{"compound": "wurtzite aluminum nitride", "system": "C_{N}–B_{Al} pair, charge +2, spin 1/2, about Cs symmetry, nucleus: N with 1 C at 1.53 Å and 3 Al at 1.88 to 2.02 Å, 1.53 Å from the atom with the most spin", "method": "HSE06", "¹⁴N principal hyperfine coupling constant (smallest in magnitude) [MHz]": -3.99, "¹⁴N principal hyperfine coupling constant (middle by magnitude) [MHz]": -4.67, "A(¹⁴N) principal value (largest in magnitude) [MHz]": 8.72, "core contribution to A_iso(¹⁴N) [MHz]": -3.56}